crystal & symmetry & method & mean atomic volume [Å³ per atom] \\
\hline
CoMn4S8 & C2/m, monoclinic & DFT-PBEsol & 13.7 \\